First-principles data

At the PBEsol ΔSCF on r²SCAN+rVV10 geometries level, a Cl atom (bonded to 4 Ta of the surface) of reacted TaCl5 (split into Cl3Ta (on Ta) and 2 × Cl (on Ta)) on bare Ta(110) (coverage 0.81 per nm²) (remark: not checked against measurements; other products may be lower) shows a ΔE_B(Cl 2p3/2) + Φ(adsorbate-free surface), relative to the average over 5 Cl bonded to Ta in gaseous TaCl5 of -1.19 eV. According to transition-state theory on RPBE//r²SCAN+rVV10, the reaction OH* + MeOH → OMe* + H2O (surface group's replacement) on hydroxylated anatase TiO2(001), OH_t density = 4.7 nm⁻² (t = terminal) (surface cell area 1.28 nm²) (remark: not checked against measurements) has a log10 of the number of barrier crossings per second per free site from the gas at 1 Torr, 100 °C of -7.2, a log10 of the number of barrier crossings per second per free site from the gas at 1 Torr, 200 °C of -5.3, a log10 of the number of barrier crossings per second per free site from the gas at 1 Torr, 300 °C of -4.1, a log10 of the number of barrier crossings per second per free site from the gas at 1 Torr, 400 °C of -3.3, a log10(k/s⁻¹) from the adsorbed state at 100 °C of 0.5 and a log10(k/s⁻¹) from the adsorbed state at 200 °C of 3.1. According to RPBE, H diffusion along the Σ11 [1-10] symmetric tilt boundary with a (113) boundary plane in fcc Cu (remark: the same calculation in r2SCAN missed its lab check) has an E_segr vs the solute in its ground-state site in bulk Cu (<0 = bound) of -0.08 eV. According to r²SCAN on r²SCAN+rVV10 geometries, a Si atom (in ClH2Si; bonded to 2 H and Cl, and to F of the surface) of reacted SiH2Cl2 (split into ClFH2Si (with F from the slab, with no bond to the surface) and Cl (on Zn)) on fluorinated w-ZnO(10-10), 11.9 F nm⁻² (0.75 nm⁻² coverage) (remark: the surface is metastable, as it has a lower form; other products may be lower) has a ground-state Bader charge of Si of 2.86 e, a Bader charge of Si with the core hole (hole charge included) of 2.27 e and an increase in the adsorbate's Bader electron population with the core hole (an overestimate of the charge transfer) of 0.22. At the HSE06 on r²SCAN+rVV10 geometries level, zinc- and hafnium-codoped wurtzite AlN, with 16.7% and 16.7% of cation sites occupied, respectively (Al32Zn8Hf8N48 SQS (one configuration), (0001) film strained biaxially by +2%, homogeneous +P to -P or reverse switching through the layered hexagonal structure) shows a computed E_gap (at the transition state) of 2.0 eV. At the r²SCAN-D4/SMD//B3LYP-D4 with no outer waters level, the aqueous conversion of [Te(H2PO4)(OH)3] (seesaw, singlet, ligand bound by 1 phosphoryl O, protonated at phosphoryl O ×2) to [Te(H2PO4)(OH)3(H2O)2] (octahedral, singlet, ligand bound by 1 phosphoryl O, protonated at phosphoryl O ×2) (balanced by liquid water; ligand, in any protonation state: phosphate) (remark: not checked against measurements) shows a standard Gibbs energy change (ΔG°, 25 °C) of 13.2 kJ mol⁻¹. At the r²SCAN level, Ta substituting for Si at the Σ5 (310)[001] symmetric tilt grain boundary in fluorite CoSi2 (Γ = 1/0.89 atoms/nm²) (remark: not checked against measurements; the fracture surfaces are metastable; the host has moments that may be an artifact) shows a ΔW_sep per solute atom (Rice-Wang), as-cleaved solute site, negative for embrittlement of 0.86 eV, a ΔW_sep (solute at its as-cleaved surface site) of 0.15 J m⁻² and a free-surface segregation energy ΔE_seg^FS in CoSi2, relative to the solute on a substitutional bulk site, with the solute where cleavage leaves it (negative = segregation favored) of -0.44 eV. According to rev-vdW-DF2, SiFI adsorbed on Si-terminated Mo5Si3(110) has a shortest Si-Mo distance (adsorbate Si, surface Mo) of 2.50 Å, a length of the F–Si bond in the adsorbed state of 1.62 Å and a length of the Si–I bond in the adsorbed state of 2.51 Å. According to PBEsol on r²SCAN geometries, Na impurity in tantalum nitride (space group #189) (Δμ_i ≤ 0 and vacancy E_f ≥ 0 as the only bounds on the rich limits, no limits from other compounds) (remark: not checked against measurements; may not be converged with the cell's size; this route is in doubt) has an equilibrium interstitial diffusion activation energy Q in the Ta-rich limit, measured from its lowest-energy site of 9.02 eV and an equilibrium interstitial diffusion activation energy Q in the N-rich limit, measured from its lowest-energy site of 11.70 eV. According to r²SCAN+rVV10, the etch step (*O)2SiF2 + H2O(g) → (*O)SiF2(OH) + *OH (H2O breaking the Si-O back bond; once the site has reacted with 1 HF) on amorphous SiO2 with 4.1 F per nm² (at the Si that starts bonded to F at 1.56, F at 1.57, O at 1.60 and O at 1.60 Å, whose 1.60 Å bond breaks, 1.45 nm² cell) (remark: one patch of a glass that a learned potential made; one site of one small amorphous model; the surface is metastable, as it has a lower form) has a zero-point energy term ΔZPE in the reaction barrier from the adsorbed state of -0.09 eV, a transition-state ZPVE relative to that of the separated reactants of 0.00 eV, a ΔE_ZPE of adsorption into the pre-reaction state of 0.09 eV and a zero-point energy correction to the reaction energy relative to the separated reactants of 0.09 eV. At the PBEsol on HSE06 geometries level, a W–vacancy defect pair (W(Hf)–V(O)) in HZO (space group #7) (polar orthorhombic phase, Hf and Zr in alternate (001) planes, charge 0, spin 1, on the O site with 2 Hf and 2 Zr at a mean 2.19 Å, about C1 symmetry, nucleus: O with 1 W at 2.07 Å, 1 Hf at 2.12 Å and 1 Zr at 2.12 Å, 2.07 Å from the atom with the most spin) shows a ¹⁷O hyperfine coupling (A_xx + A_yy + A_zz)/3 of 2.43 MHz, a ¹⁷O anisotropic HFCC A_aniso (A∥ = A_iso + 2A_aniso) of 1.98 MHz, a ¹⁷O NQCC of 2.34 MHz and a ∫(ρ↑ − ρ↓) dV over the atom's Voronoi cell of 0.077 electrons. At the binary-encounter-Bethe (BEB) theory on G0W0 levels//ωB97X-D3(BJ) level, gaseous CHClBr2 (name: dibromochloromethane) (remark: not checked against measurements) shows a total electron-impact ionization cross section Q_ion(12 eV) of 0.491 Å², a total electron-impact ionization cross section Q_ion(15 eV) of 2.57 Å², a total electron-impact ionization cross section Q_ion(20 eV) of 6.01 Å², a total electron-impact ionization cross section Q_ion(30 eV) of 10.4 Å², a total electron-impact ionization cross section Q_ion(50 eV) of 13.6 Å² and a total electron-impact ionization cross section Q_ion(70 eV) of 14.0 Å².